Simulation summary

Calculations on BCaH$_{5}$ [C2/m] with GGA-PBEsol yield a V/N of 8.3 Å³/atom. Calculations on Cu$_{4}$Ga [I4/m] with r²SCAN yield a theoretical band-gap energy of 0.00 eV. With r²SCAN+U, we obtain for BeCoO2 [Pna21] a transport spin polarization for the optimal current direction of 0.0 %, a maximum altermagnetic spin splitting of 0.00 eV, an average altermagnetic spin splitting of 0.000 eV and an E(lowest non-altermagnetic order) − E(lowest altermagnetic order) of -2.4 meV per magnetic atom. Calculations on Li$_{2}$ScSn$_{2}$V [P$\bar{3}$m1] with r²SCAN yield a crystallographic density D$_{x}$ of 5.17 g/cm³, an energy of cohesion of 3.48 eV per atom and a total DOS at the Fermi energy of 0.29 per eV per atom.